Relaxed structures from a DFT study of Zn on Hf's site near the interface of amorphous HfO2 on amorphous In3GaZn2O8

They can include metastable forms and reference structures, such as a clean host or a free molecule. Learned potentials proposed many of the starting structures, and made any amorphous part.

A periodic cell (Ga10Hf40In30O160Zn20), relaxed in r2SCAN:
260
Lattice="11 0 0 0 11 0 0 0 26.6804" pbc="T T T"
O 7.78 0.922 0.02
In 1.694 9.257 0.168
O 4.316 5.602 0.305
O 4.983 10.976 0.471
Ga 0.872 4.121 0.726
O 3.441 8.234 0.663
In 9.512 1.94 0.875
O 10.515 5.423 0.917
Zn 5.062 1.862 1.007
O 0.436 7.779 1.058
O 6.968 5.395 1.531
Zn 6.92 7.506 1.493
O 7.363 9.626 1.468
O 8.88 7.387 1.579
In 9.585 9.461 1.741
O 0.677 10.213 1.833
In 1.829 0.973 1.939
O 0.568 2.652 1.905
In 4.79 9.515 1.936
O 1.943 5.067 1.992
In 3.654 6.489 2.06
Zn 7.181 0.425 2.195
O 3.556 2.174 2.332
In 8.892 5.301 2.335
O 9.199 0.464 2.431
Ga 0.727 6.477 2.378
O 6.385 2.301 2.459
Zn 5.911 4.138 2.481
O 9.108 3.227 2.74
O 5.328 7.636 2.761
O 3.082 10.448 2.903
Zn 3.014 3.795 3.256
O 2.117 7.367 3.253
O 4.577 5.03 3.483
O 5.756 10.739 3.497
O 10.518 5.951 3.662
In 1.509 9.264 3.663
Zn 4.221 0.897 3.769
Zn 7.72 2.427 3.925
In 10.992 3.388 3.944
O 10.251 9.124 3.853
O 0.691 1.266 4.225
O 7.909 5.64 4.248
In 9.931 0.153 4.473
In 5.764 6.585 4.649
In 9.237 7.406 4.643
O 1.862 3.908 4.777
O 7.273 8.115 4.818
O 7.992 0.695 4.917
In 6.621 9.96 5.269
O 3.497 1.358 5.448
O 9.809 3.639 5.621
O 7.066 3.096 5.66
O 3.838 6.904 5.666
O 1.847 9.307 5.73
Ga 8.108 4.649 5.839
In 1.541 1.162 6.193
In 2.636 5.235 6.184
O 4.737 9.711 6.29
O 6.329 5.515 6.354
O 10.656 0.052 6.494
O 9.905 7.936 6.535
Ga 3.349 8.468 6.492
Ga 4.265 0.421 6.848
Zn 5.52 3.589 6.849
In 7.651 1.416 6.937
Zn 0.316 9.183 6.943
O 7.456 10.338 7.17
O 5.583 1.56 7.388
O 8.842 5.294 7.442
O 1.043 5.508 7.444
O 3.845 4.217 7.492
In 10.602 3.961 7.639
O 2.757 0.305 7.875
O 0.875 2.239 7.915
Ga 9.183 7.033 7.925
O 9.1 2.303 8.078
Zn 6.391 6.056 8.161
O 2.875 8.083 8.245
In 10.357 0.573 8.557
O 7.578 7.535 8.748
O 6.366 4.066 8.791
O 0.538 9.749 8.836
Zn 1.514 6.704 8.93
In 7.068 9.655 9.067
Zn 2.176 1.913 9.336
O 10.471 6.999 9.257
Zn 5.438 1.263 9.385
In 4.349 4.434 9.544
In 2.684 9.791 9.491
O 5.002 10.331 9.599
O 7.309 1.154 9.684
In 8.044 3.332 9.739
O 9.102 10.004 9.709
O 10.083 4.21 9.778
O 5.309 6.415 9.812
O 4.029 2.411 9.878
O 2.682 5.627 10.217
Ga 10.57 8.777 10.234
O 10.478 1.154 10.54
O 2.359 0.426 10.733
Ga 9.853 5.875 10.749
O 1.395 8.011 10.701
In 7.043 7.043 10.998
In 3.784 7.196 11.061
In 8.552 0.516 11.228
O 1.692 2.915 11.181
O 8.056 5.242 11.161
O 6.733 9.091 11.168
O 9.23 7.632 11.292
In 10.644 3.003 11.573
O 3.602 9.135 11.638
Ga 5.214 10.094 11.572
O 8.534 2.651 11.742
Zn 0.816 0.365 11.858
In 3.629 1.877 11.924
O 4.111 4.045 12.06
In 2.082 4.752 12.086
O 10.864 9.668 12.108
O 5.517 0.855 12.23
O 10.909 5.198 12.16
O 5.404 6.768 12.52
In 1.394 8.308 12.796
Zn 8.141 4.184 12.89
In 9.177 8.697 13.076
O 8.229 10.669 13.074
O 10.834 1.512 13.218
Ga 5.033 5.093 13.223
O 2.581 6.536 13.226
O 2.679 0.929 13.561
O 6.477 4.124 13.742
O 5.318 9.835 13.693
O 1.302 3.869 13.913
O 10.749 7.434 13.865
O 7.745 7.605 14.019
Zn 5.889 7.996 14.034
Hf 6.445 0.408 14.238
O 9.345 4.383 14.412
Hf 0.036 5.51 14.363
Zn 3.476 10.298 14.351
Zn 9.838 0.414 14.498
Hf 1.262 1.977 14.683
O 2.274 8.728 14.697
O 5.266 1.923 15.035
O 4.368 5.267 14.965
O 8.208 0.397 15.41
Hf 3.168 6.917 15.359
O 0.528 10.97 15.424
Zn 8.276 6.754 15.611
Hf 5.919 3.891 15.718
O 4.876 7.993 15.69
O 1.487 5.814 15.872
O 10.943 2.651 16.118
O 2.592 2.33 16.188
O 9.98 5.935 16.226
O 5.939 10.8 16.193
O 7.602 2.771 16.286
O 3.25 10.649 16.299
O 6.936 5.489 16.365
Hf 9.3 3.893 16.477
Hf 1.45 9.669 16.68
Hf 4.348 1.284 16.8
O 7.61 8.003 17.016
Hf 7.793 0.874 17.311
O 4.861 3.402 17.318
O 2.479 7.748 17.28
O 10.805 8.268 17.333
Hf 5.808 8.994 17.275
Hf 0.61 6.386 17.662
Hf 1.538 3.054 17.779
O 10.89 4.259 17.874
O 9.513 10.715 17.865
O 8.453 4.629 18.208
O 5.922 1.318 18.288
Hf 9.06 8.772 18.321
Hf 6.928 6.032 18.375
O 5.192 7.376 18.351
O 8.966 2.036 18.538
O 7.229 10.065 18.499
O 1.751 10.318 18.508
O 3.229 1.989 18.62
O 2.034 5.009 18.759
O 4.674 9.899 18.819
O 0.639 1.856 19.09
Hf 3.481 8.267 19.277
Hf 5.082 3.028 19.393
Hf 9.77 3.695 19.545
O 5.879 4.855 19.49
O 8.174 7.216 19.46
O 10.526 6.025 19.562
Hf 9.909 0.455 19.764
O 1.556 7.628 19.83
Hf 2.43 0.627 19.988
O 10.079 9.215 20.007
Hf 6.166 0.074 20.114
O 6.677 2.273 20.52
Hf 1.318 5.655 20.593
O 4.436 1.121 20.666
O 8.509 4.627 20.777
O 2.859 9.723 20.815
O 8.135 10.909 20.849
O 4.124 7.356 20.942
O 0.546 0.117 21.003
O 9.621 2.097 21.025
O 0.315 3.986 21.023
O 4.148 3.789 21.071
Hf 9.185 6.484 21.183
Hf 0.733 9.016 21.265
O 2.202 1.974 21.613
O 5.919 9.812 21.731
Hf 7.385 3.419 21.998
O 0.049 6.998 21.952
Hf 0.313 2.171 22.145
Hf 4.447 5.595 22.059
O 7.881 7.725 22.058
O 2.345 5.803 22.313
O 6.396 5.165 22.417
Hf 4.018 2.204 22.584
Hf 4.043 9.116 22.568
Hf 7.934 9.686 22.553
O 10.037 9.467 22.751
O 1.995 8.575 22.864
O 3.937 0.091 23.096
O 8.864 5.538 23.113
O 6.032 2.339 23.203
O 4.989 7.355 23.39
O 8.571 2.828 23.53
O 4 4.165 23.521
O 0.53 0.717 23.712
O 0.306 3.306 23.8
Hf 7.199 6.654 23.798
Hf 1.347 6.881 23.783
O 8.443 0.038 24.198
O 7.328 8.674 24.294
O 3.151 1.968 24.522
Hf 10.318 10.308 24.614
Hf 9.602 4.313 24.652
O 3.799 9.18 24.794
O 6.02 0.175 24.88
Hf 7.213 1.887 24.891
O 10.938 5.943 24.927
O 5.78 5.7 25.034
O 2.814 6.275 24.962
Hf 4.027 0.15 25.172
O 0.499 8.541 25.173
Hf 1.097 1.938 25.275
Hf 3.942 4.197 25.494
O 8.402 6.189 25.529
Hf 4.476 7.321 25.571
O 8.13 3.49 25.906
O 5.419 2.866 26.043
Hf 7.19 9.892 26.037
O 10.71 0.644 26.157
O 10.645 3.197 26.197
O 9.234 9.196 26.203
O 2.205 3.516 26.278
Hf 10.04 7.172 26.333
O 2.296 0.335 26.426
Zn 6.898 4.905 26.38
O 6.038 8.225 26.531

A periodic cell (Ga20Hf79In60O320Zn41, charge +2), relaxed in HSE06:
520
Lattice="11 11 0 -11 11 0 0 0 26.6804" pbc="T T T"
O 4.361 5.766 0.309
In 1.727 9.233 0.274
O 4.343 16.788 0.334
In 1.722 20.234 0.264
O -5.921 11.015 0.506
O 5.042 11.028 0.545
O -7.515 8.291 0.717
O 3.494 8.28 0.712
Ga 0.822 15.077 0.75
Ga 0.834 4.065 0.752
O -0.493 5.381 0.913
In -1.367 12.83 0.939
O -0.505 16.386 0.902
In -1.353 1.801 0.961
O 0.423 7.77 1.12
Zn -5.907 12.873 1.093
Zn 5.049 12.88 1.136
O 0.415 18.765 1.096
O -3.963 5.301 1.427
Zn -4.095 7.377 1.42
Zn 6.895 7.389 1.423
O -3.961 16.298 1.403
O -3.568 9.699 1.477
O 7.429 9.668 1.464
O -2.149 18.346 1.522
O -2.141 7.361 1.577
In -1.396 9.408 1.79
In -1.391 20.387 1.788
O 0.615 2.573 1.915
O 1.948 5.065 1.95
O 0.689 10.207 1.896
In -9.084 11.927 1.91
In 1.885 11.943 1.944
O 0.584 13.587 1.896
O 0.697 21.201 1.892
In -6.133 9.52 1.953
In 4.838 9.523 1.974
O 1.93 16.066 1.971
In 3.662 6.525 2.084
In 3.656 17.532 2.11
In -2.097 5.26 2.348
Zn -3.784 11.42 2.35
Zn 7.205 11.397 2.324
Ga 0.737 6.449 2.407
O -7.426 13.139 2.416
Zn -5.069 15.144 2.43
Zn 5.934 15.131 2.444
In -2.107 16.279 2.353
Ga 0.731 17.464 2.405
O -1.767 11.43 2.473
O 9.23 11.396 2.488
O 3.546 13.145 2.468
O -4.551 13.296 2.513
O 6.449 13.28 2.513
O -1.821 3.197 2.761
O -5.62 7.627 2.759
O 5.378 7.626 2.757
O -1.829 14.225 2.791
O -7.888 10.404 2.914
O 3.095 10.405 2.93
Zn 3.026 3.808 3.23
O 2.124 7.352 3.27
Zn 3.016 14.826 3.28
O 2.111 18.369 3.269
O 4.598 5.045 3.442
O 4.6 16.042 3.446
O -5.246 10.705 3.562
O 5.741 10.701 3.574
O -0.516 5.984 3.653
In 1.512 9.241 3.689
O -0.519 16.989 3.652
In 1.523 20.262 3.701
Zn -6.807 11.844 3.85
O -0.764 9.122 3.892
Zn 4.169 11.832 3.89
O -0.759 20.084 3.884
In 0 3.305 3.998
Zn 7.769 13.439 3.967
Zn -3.25 13.477 3.984
In -0.008 14.373 4.013
O -3.12 5.631 4.231
O 0.636 1.243 4.327
O 0.657 12.308 4.307
O -3.115 16.644 4.25
In 9.908 11.094 4.538
In -1.078 11.16 4.499
In -1.801 7.399 4.632
O 1.849 3.967 4.716
In -5.259 6.59 4.666
In 5.737 6.597 4.67
In -1.791 18.394 4.691
O 1.839 15.008 4.767
O -3.751 8.106 4.884
O 7.249 8.11 4.891
O -3.021 11.699 4.941
O 7.981 11.675 4.942
In -4.386 9.949 5.338
In 6.58 9.939 5.353
O -7.559 12.298 5.513
O -1.231 3.639 5.614
O 3.438 12.28 5.565
O 3.79 6.925 5.708
O 1.805 9.325 5.741
O -3.948 14.121 5.705
O 7.036 14.099 5.675
O -1.209 14.701 5.659
O 3.803 17.923 5.694
Ga -2.931 4.651 5.833
O -9.178 9.322 5.76
Ga -2.926 15.678 5.87
In 2.595 5.233 6.16
In 2.578 16.274 6.228
In -9.497 12.043 6.262
In 1.49 12.102 6.271
O -4.694 5.523 6.354
O -6.27 9.709 6.361
O 4.697 9.696 6.396
O -4.705 16.54 6.364
O -1.133 7.879 6.528
Ga -7.675 8.483 6.539
O -0.421 11.081 6.514
Ga 3.283 8.479 6.555
O 10.608 10.984 6.553
O -1.119 18.891 6.579
Zn 0.215 9.204 6.882
Ga -6.752 11.415 6.923
In 7.6 12.434 6.937
Zn -5.511 14.627 6.921
Zn 5.484 14.601 6.873
Ga 4.222 11.391 6.998
In -3.385 12.449 6.952
Zn 0.293 20.138 7.005
O -3.576 10.383 7.222
O 7.424 10.372 7.214
O -2.203 5.256 7.448
O 0.975 5.436 7.391
O -5.45 12.599 7.4
O 5.544 12.584 7.412
O 3.806 4.318 7.526
O 3.819 15.276 7.5
O -2.217 16.296 7.491
O 0.999 16.503 7.502
In -0.462 3.904 7.635
In -0.451 14.975 7.679
O 0.819 2.204 7.912
Ga -1.849 6.976 7.91
O -8.268 11.277 7.931
O 2.681 11.281 7.98
O 0.803 13.233 7.957
Ga -1.873 18.027 7.976
O -1.945 2.288 8.076
O -1.946 13.326 8.108
Zn -4.652 6.056 8.172
Zn -4.682 17.086 8.182
O 2.69 8.124 8.285
O 2.779 19.119 8.271
In 10.272 11.547 8.585
In -0.724 11.629 8.601
O -3.434 7.529 8.749
Zn 1.463 6.634 8.814
O 7.516 7.555 8.771
O 0.354 9.777 8.752
O -4.713 15.132 8.839
O 6.316 15.096 8.837
O 0.462 20.739 8.904
Zn 1.44 17.722 8.988
In -4.01 9.624 9.074
In 7.019 9.678 9.098
O -0.547 6.993 9.263
Zn -8.895 12.941 9.348
O -0.615 18.004 9.331
Zn -5.604 12.367 9.408
Zn 5.433 12.376 9.428
Zn 2.112 12.931 9.375
In -8.402 9.804 9.546
In 4.282 15.484 9.543
In 4.246 4.523 9.581
In 2.441 9.796 9.59
O -5.954 10.43 9.587
O 5.042 10.448 9.557
In -2.992 3.354 9.754
O -0.995 4.244 9.785
O -5.77 6.451 9.816
O 9.023 10.029 9.771
O -2.034 10.078 9.778
O 7.293 12.272 9.761
O -3.745 12.361 9.753
In -3.025 14.423 9.781
O -0.991 15.241 9.833
O 5.222 6.444 9.858
O -7.049 13.498 9.876
O 3.957 13.469 9.892
Ga -0.654 8.778 10.072
O 2.55 5.812 10.276
O 2.636 16.663 10.253
Ga -0.516 19.786 10.304
O -0.587 1.185 10.534
O -0.627 12.118 10.644
O -8.72 11.477 10.743
Ga -1.218 5.902 10.791
O 2.218 11.473 10.815
Ga -1.22 16.902 10.839
O 1.282 19.002 10.793
O 0.99 8.591 10.944
In -4.064 7.033 10.996
In 6.986 7.072 10.99
In 3.717 18.211 11.14
O 1.642 3.029 11.17
O -2.999 5.305 11.205
In 3.786 7.21 11.22
O -4.368 9.055 11.169
O 6.607 9.076 11.168
O 1.614 13.98 11.184
O -3.022 16.284 11.211
O -1.814 7.716 11.282
In -2.605 11.637 11.281
In 8.517 11.583 11.278
O -1.844 18.657 11.375
O -7.425 9.186 11.502
O 3.544 9.179 11.465
Ga 5.132 10.161 11.487
In -0.398 3.029 11.564
Ga -5.832 10.159 11.552
In -0.421 14.019 11.58
O -2.499 2.724 11.785
O -2.52 13.75 11.831
Zn -10.257 11.357 11.878
In 3.523 12.94 11.918
In -7.473 12.955 11.902
Zn 0.678 11.349 11.961
O 4.022 4.155 12.059
In 1.993 4.847 12.121
O 4.024 15.067 12.128
In 2.017 15.797 12.098
O -0.16 5.225 12.179
O -5.593 11.935 12.225
O 5.376 11.904 12.23
O -0.232 20.669 12.173
O -0.165 16.188 12.251
O -5.659 6.752 12.549
O 5.402 6.758 12.581
Zn -3.004 4.206 12.931
In 1.205 19.231 12.874
In 1.139 8.411 12.964
O -0.313 10.033 13.043
O -3.036 10.702 13.038
O 8.019 10.691 13.037
Zn -2.996 15.258 12.971
O -0.18 1.539 13.149
In -1.996 8.758 13.066
In -1.909 19.769 13.15
O 2.534 6.724 13.158
O 2.593 17.601 13.188
Ga 4.962 5.103 13.291
Ga 4.911 16.114 13.313
O -0.231 12.776 13.355
O -8.401 12.033 13.537
O 2.595 12.037 13.604
O -5.795 9.913 13.662
O 5.157 9.883 13.666
O -0.438 7.404 13.869
O -4.649 15.098 13.882
O 6.345 15.141 13.862
O 1.256 3.969 13.954
Zn -5.192 8.086 13.96
Zn 5.834 8.089 13.992
O 1.353 14.961 13.961
O -0.381 18.367 13.976
O -3.352 7.693 14.082
O 7.676 7.762 14.14
Hf 6.346 11.439 14.19
Hf -4.638 11.506 14.221
Zn -7.64 10.383 14.266
Hf -0.08 5.541 14.401
Zn 3.377 10.364 14.365
Zn -1.159 11.356 14.41
Hf -0.031 16.413 14.44
O -1.869 4.604 14.452
O -1.957 15.866 14.569
Hf 1.194 2.064 14.677
Zn 9.777 11.799 14.685
Hf 1.278 13.034 14.722
O 2.2 19.789 14.666
O 2.127 8.846 14.763
O 4.21 5.33 14.981
O -5.867 12.946 15.131
O 5.214 12.941 15.145
O 4.25 16.31 15.057
O -2.81 11.788 15.31
Hf 3.085 7.044 15.364
O -10.499 11.019 15.38
O 8.063 11.543 15.371
Hf 3.104 18.024 15.367
Zn -2.854 17.565 15.523
O -0.554 2.5 15.637
Zn -2.743 6.702 15.567
O 0.488 11.277 15.616
O -6.138 8.011 15.667
O 4.839 8.021 15.678
O 1.448 5.961 15.823
Hf 5.789 14.918 15.823
Hf -5.32 14.94 15.853
O 1.326 17.094 15.864
O -0.128 14.613 16.075
O -7.806 10.683 16.241
O -4.986 10.791 16.163
O 5.884 10.769 16.168
O 2.557 13.348 16.244
Zn -2.123 14.715 16.247
O -1.022 5.948 16.287
O 3.139 10.702 16.309
O -8.572 13.32 16.252
O -4.092 5.476 16.428
O 7.447 13.852 16.448
O -4.298 16.562 16.438
Hf -1.756 3.873 16.476
Hf -9.614 9.81 16.634
O -3.76 13.86 16.603
Hf 1.347 9.796 16.727
Hf -6.678 12.186 16.868
Hf 4.38 12.155 16.88
O 7.592 7.997 17.02
O -1.304 17.143 17.047
O -3.336 7.964 17.056
Hf -5.166 8.95 17.185
Hf 5.795 8.982 17.185
O 2.492 7.87 17.309
Hf 7.805 11.941 17.319
Hf -3.206 11.968 17.286
O 0.405 15.059 17.333
O 2.57 18.844 17.306
O -0.114 19.405 17.311
O -0.189 8.334 17.374
O -6.533 14.465 17.393
O 4.564 14.459 17.42
O 0.168 4.132 17.604
O 9.476 10.705 17.644
Hf 0.629 6.421 17.657
O -1.511 10.728 17.656
O -2.008 16.067 17.734
Hf 0.779 17.611 17.787
Hf 2.078 3.331 17.919
Hf 2.334 14.323 17.929
O -1.721 2.106 18.216
O -2.351 4.679 18.248
O -1.704 13.146 18.204
O -5.083 12.261 18.315
O 5.984 12.294 18.334
Hf -4.037 17.176 18.338
Hf -1.939 19.802 18.257
Hf -3.897 6.046 18.38
O -5.645 7.416 18.443
Hf -1.955 8.852 18.352
O -9.687 10.72 18.445
O 5.321 7.425 18.462
O -6.474 9.912 18.501
O 4.505 9.932 18.53
O 7.237 10.039 18.519
O -3.755 10.051 18.521
O 1.336 10.701 18.516
O 2.176 5.227 18.71
O -7.631 12.845 18.683
O 3.45 12.803 18.712
O 2.181 16.172 18.74
O 0.927 2.162 19.138
O 0.976 13.222 19.075
Hf -0.488 0.581 19.206
Hf -0.473 11.609 19.205
O -4.882 15.735 19.236
Hf -0.794 14.679 19.326
Hf -0.909 3.694 19.442
Hf -7.336 8.165 19.389
Hf 3.585 8.189 19.411
Hf -5.747 13.974 19.44
O 6.009 15.819 19.355
O -0.302 5.901 19.52
O -2.621 7.228 19.512
Hf 5.319 13.994 19.513
O -0.242 16.814 19.467
O -2.627 18.204 19.457
O 1.503 18.689 19.674
O 1.507 7.761 19.788
O -0.947 20.473 19.927
O -0.953 9.549 19.985
Hf -5.076 10.724 20.029
Hf 5.926 10.691 20.048
Hf -8.496 11.679 20.104
Hf 2.533 11.694 20.153
O -2.304 15.478 20.438
O -4.157 13.389 20.48
Hf 1.544 5.803 20.641
O 3.649 6.578 20.636
O -1.121 13.003 20.639
O 6.891 13.454 20.552
O -1.141 1.953 20.687
O -2.255 4.508 20.743
O -8.291 9.696 20.707
O -6.476 12.04 20.732
Hf 1.562 16.77 20.679
O 3.627 17.581 20.673
O 2.728 9.738 20.769
O 4.564 12.045 20.774
O 5.075 9.044 20.911
O -5.924 9.052 20.894
O 0.506 4.014 21.045
O -10.361 11.182 20.993
O 0.646 11.231 21.007
O 0.485 15 21.031
O -6.688 14.702 21.112
Hf -1.68 17.289 21.062
Hf -1.679 6.349 21.151
Hf 0.704 9.107 21.218
O 4.313 14.693 21.159
Hf 0.696 20.076 21.169
O -3.667 10.63 21.397
O 7.354 10.616 21.388
O -8.686 12.931 21.726
O 2.315 12.952 21.751
O 0.121 17.968 21.817
O 0.119 6.992 21.899
Hf -3.423 14.478 21.912
Hf -3.459 3.514 22.046
Hf 0.331 2.158 22.081
O -2.934 7.601 22.123
Hf 0.311 13.152 22.096
O -2.892 18.569 22.071
Hf 4.414 5.496 22.216
Hf 4.418 16.502 22.249
O -4.558 16.188 22.315
O -4.573 5.216 22.407
O 2.287 5.654 22.529
Hf -7.09 9.139 22.59
Hf 3.921 9.143 22.62
Hf -6.817 13.155 22.641
O 2.276 16.623 22.561
Hf -2.783 9.517 22.68
Hf 8.24 9.485 22.655
Hf 4.18 13.157 22.69
O 1.98 8.573 22.835
O -0.762 9.409 22.799
O 1.973 19.553 22.792
O -0.742 20.392 22.773
O -2.116 16.25 22.919
O -2.137 5.333 23.088
O -6.798 11.04 23.11
O 4.205 11.043 23.141
O -4.752 13.377 23.182
O -2.038 13.582 23.214
O -2.06 2.599 23.29
O -6.198 7.376 23.267
O 4.825 7.361 23.251
O 6.222 13.363 23.273
O -6.931 15.05 23.616
O 0.613 0.681 23.711
O 0.608 11.684 23.724
O 4.068 15.061 23.655
Hf -3.709 17.545 23.744
O 0.448 3.256 23.822
Hf -3.713 6.585 23.825
Hf 1.367 6.871 23.828
O 0.461 14.262 23.816
Hf 1.382 17.877 23.836
O 7.304 8.599 24.238
O -2.364 10.905 24.244
O 8.635 10.879 24.233
O -3.715 8.646 24.28
Hf -1.265 15.225 24.523
Hf -1.259 4.212 24.572
Hf -3.438 12.698 24.614
O -7.763 12.841 24.559
O 3.236 12.837 24.59
Hf -0.472 10.253 24.702
Hf 7.569 12.678 24.672
Hf -0.464 21.246 24.677
O -7.236 9.206 24.835
O 3.788 9.194 24.845
O -0.046 5.914 24.914
O -4.851 11.212 24.908
O 6.156 11.179 24.948
O -0.038 16.908 24.881
O -5.225 5.819 25.018
O 5.795 5.799 24.974
O 2.837 6.303 25.034
O 2.826 17.324 25.057
O 0.601 8.509 25.246
O 0.611 19.505 25.229
Hf 1.187 1.9 25.254
Hf -6.856 11.123 25.252
Hf 4.143 11.115 25.286
Hf 1.182 12.911 25.262
O -2.969 14.513 25.396
O -2.509 17.179 25.364
O -2.958 3.498 25.472
O -2.558 6.24 25.49
Hf 3.852 4.329 25.588
Hf -6.488 7.407 25.602
Hf 4.528 7.381 25.577
Hf 3.853 15.347 25.624
Hf -3.7 9.925 26.086
Hf 7.321 9.875 26.066
O -0.13 0.558 26.183
O -0.395 3.105 26.213
O -1.694 9.16 26.223
O -0.14 11.581 26.194
O -0.417 14.131 26.183
O -1.684 20.133 26.199
O 2.168 3.511 26.276
Zn -4.235 4.665 26.31
O 2.159 14.524 26.283
Zn -4.237 15.655 26.286
Hf -0.958 18.101 26.346
Hf -0.957 7.116 26.371
O -5.728 14.191 26.397
O 5.258 14.206 26.448
O 6.073 8.291 26.541
O -8.602 11.291 26.497
O 2.385 11.282 26.509
O -4.944 8.321 26.574
O 7.987 11.944 26.611
O -3.035 11.989 26.59
